{"compound": "Ti2MoNi", "space_group": "Fm-3m", "method": "SCAN", "average DOS within approximately ±0.2 eV of the Fermi level [states/eV per atom]": 0.460, "average v_F [10⁵ m/s]": 3.559}
{"compound": "NiCoSi4", "space_group": "R-3m, No. 166", "system": "uniaxially strained by +4.5% along [0001]", "method": "revTPSS", "average DOS within approximately ±0.2 eV of the Fermi level [states/eV per atom]": 0.205}
{"compound": "CuCoTi2", "space_group": "P4/mmm, No. 123", "system": "(100)-plane biaxial strain: +0.5%", "method": "DFT-PBEsol", "average DOS within approximately ±0.2 eV of the Fermi level [states/eV per atom]": 1.267, "average v_F [10⁵ m/s]": 2.385, "spin polarization ratio near the Fermi energy [%]": 0.74, "elastic strain energy [meV atom⁻¹]": 0.126, "average in-plane stress (σ_xx + σ_yy)/2 (tensile > 0) [GPa]": 0.451}
{"compound": "Ni2IrFe", "space_group": "Pmm2, No. 25", "method": "DFT-PBE", "remark": "doubtful", "average DOS within approximately ±0.2 eV of the Fermi level [states/eV per atom]": 1.083}